## free-standing ZrO2 slab (parent phase: tetragonal P42/nmc, orientation: (101), cation layers: 5), indexed on a 3.6 × 3.6 × 5.2 Å cell, in-plane lattice relaxed, with areas as cut, bare
r2SCAN+rVV10 results
remark: the same calculation in HSE06 missed its lab check; the k-mesh can miss a band edge
E_vac − E_VBM(bulk) averaged over both surfaces: 7.73 eV

## a free-standing (011) film of 6 cation layers cut from polar orthorhombic (Pca21) HfO2, polar axis c, with 1 × (OH⁻ added on the positive face and H⁺ added on the negative face) per 37 Å² cell
one-shot HSE06 on r2SCAN+rVV10 orbitals and geometries results
remark: this method missed its lab check; sensitive to the arrangement of H; the k-mesh can miss a band edge
ionization energy from the bulk VBM at the positive polar surface: 8.20 eV
bulk-based ionization potential (IP) of the negative polar face: 7.02 eV

## vacuum-separated Hf0.5Zr0.5O2 (111) slab containing 3 cation planes and constructed from the non-centrosymmetric orthorhombic structure (space group Pca2_1), polar axis c, Hf and Zr in alternate planes, 1×2 cell, with 1 × (O²⁻ added on the positive face and O²⁻ taken off on the negative face) per 91 Å² cell
one-shot HSE06 on r2SCAN+rVV10 orbitals and geometries results
remark: not checked against measurements; the k-mesh can miss a band edge
ionisation energy E_I on the P+ side: 7.80 eV
VBM depth below the vacuum level of the negative polar face: 7.65 eV
electron affinity E_vac − E_C on the side with positive bound polarization charge: 2.33 eV
E_ea (negatively polarised face): 2.17 eV
calculated E_gap (counting any surface states): 5.48 eV